DFT results

At the harmonic transition-state theory on r²SCAN+rVV10//rev-vdW-DF2 level, the Al(CH$_3$)$_2$Cl* + TiBr$_4$* ⟶ Al(CH$_3$)$_2$BrCl* + TiBr$_3$* step at the Al-terminated γ-TiAl (110) slab (remark: the same calculation in rev-vdW-DF2 missed its lab check on barriers; the energy of spin polarization is rev-vdW-DF2's; the program warned about an electronic state; close to its periodic image, so may depend on the cell's size; only an estimate, as no saddle converged; the slab's lower magnetic state isn't used; further bonds break past the saddle) shows a log10 of the forward rate constant in site⁻¹ s⁻¹ at 200 °C and unit coverages of 0.5, a log10 of the forward rate constant in site⁻¹ s⁻¹ at 300 °C and unit coverages of 2.4, a log10 of the forward rate constant in site⁻¹ s⁻¹ at 400 °C and unit coverages of 3.8 and a log₁₀(k_−1/s⁻¹), reverse step, per site with θ = 1 for each reacting adsorbate, T = 300 °C of 5.7. At the harmonic transition-state theory on rev-vdW-DF2 level, the reaction Mo(CH2CHCH2)Cp(CO)2* → Mo(CH2CHCH)Cp(CO)2* + H* on Mo(110) precovered with 1.1 (Cp) per nm² (supercell area of 1.75 nm²) (remark: this method missed its lab check on clean surfaces' barriers; it may split as it lands; may be too fast, as any rise to the separated fragments isn't counted) shows a log10 of the forward rate constant in s⁻¹ at 200 °C of 8.3, a log10 of the forward rate constant in s⁻¹ at 300 °C of 9.2 and a log10 of the forward rate constant in s⁻¹ at 400 °C of 9.8. At the harmonic transition-state theory on RPBE//rev-vdW-DF2 level, the splitting of adsorbed SiI$_3$N(C(CH$_3$)(NCH$_3$))(CH$_3$) into surface-bound SiI$_3$ and N,N'-dimethylacetamidinate fragments on the NiSi(111) face terminated by both nickel and silicon (Me-amd: N,N'-dimethylacetamidinate) (remark: a lower, chelated state may have been missed; a lower path, on which other bonds change too, may exist; only an estimate, as no saddle converged; the reactant is unbound in this method, so this means little) shows a log10 of the forward rate constant in s⁻¹ at 200 °C of 3.1, a log10 of the forward rate constant in s⁻¹ at 300 °C of 4.8 and a log10 of the forward rate constant in s⁻¹ at 400 °C of 5.9. According to harmonic transition-state theory on optB88-vdW//rev-vdW-DF2, the bond scission of adsorbed CH$_3$CH that gives CH$_3$C* and H* on ruthenium (0001) (remark: the same calculation in rev-vdW-DF2 missed its lab check on barriers) has a log10 of the forward rate constant in s⁻¹ at 200 °C of 13.0, a log10 of the forward rate constant in s⁻¹ at 300 °C of 13.1, a log10 of the forward rate constant in s⁻¹ at 400 °C of 13.1 and a log₁₀(k_−1/s⁻¹), reverse step, per site with θ = 1 for each reacting adsorbate, T = 300 °C of 5.9. According to harmonic transition-state theory on rev-vdW-DF2, the reaction NH3* + Br* → NH2* + HBr* on Si-terminated ZrSi2(021) (axes c < a < b) (remark: this method missed its lab check on barriers) has a log10 of the forward rate constant in site⁻¹ s⁻¹ at 200 °C and unit coverages of 0.1, a log10 of the forward rate constant in site⁻¹ s⁻¹ at 300 °C and unit coverages of 2.3, a log10 of the forward rate constant in site⁻¹ s⁻¹ at 400 °C and unit coverages of 3.9 and a log₁₀(k_−1/s⁻¹), reverse step, per site with θ = 1 for each reacting adsorbate, T = 300 °C of 9.3. At the harmonic transition-state theory on optB88-vdW//rev-vdW-DF2 level, the splitting of CHCHCHCC* into C$_2$H$_2$* and CHCC* on the NbSi$_2$(10$\bar{1}$2) surface with silicon as the outermost layer (remark: the same calculation in rev-vdW-DF2 missed its lab check on barriers; the barrier may be far too high, as the path may not begin at the reactant's lowest pose) shows a log10 of the forward rate constant in s⁻¹ at 200 °C of -3.8, a log10 of the forward rate constant in s⁻¹ at 300 °C of -0.7 and a log10 of the forward rate constant in s⁻¹ at 400 °C of 1.4. According to harmonic transition-state theory on rev-vdW-DF2, NH$_3$* + I* → NH$_2$* + HI* on the Si-terminated (10$\bar{1}$1) surface of hexagonal MoSi$_2$ (remark: this method missed its lab check on barriers; the surface itself rearranges) has a log10 of the forward rate constant in site⁻¹ s⁻¹ at 200 °C and unit coverages of -1.6, a log10 of the forward rate constant in site⁻¹ s⁻¹ at 300 °C and unit coverages of 1.0 and a log10 of the forward rate constant in site⁻¹ s⁻¹ at 400 °C and unit coverages of 2.8. According to harmonic transition-state theory on r²SCAN+rVV10//rev-vdW-DF2, the reaction IrCp(CO)2* → IrCp(CO)* + CO* on Ir(211) (remark: the same calculation in rev-vdW-DF2 missed its lab check on barriers; a pose with a barely broken bond is lower; it probably has a faster way to split) has a log10 of the forward rate constant in s⁻¹ at 200 °C of 12.5, a log10 of the forward rate constant in s⁻¹ at 300 °C of 12.6 and a log10 of the forward rate constant in s⁻¹ at 400 °C of 12.7.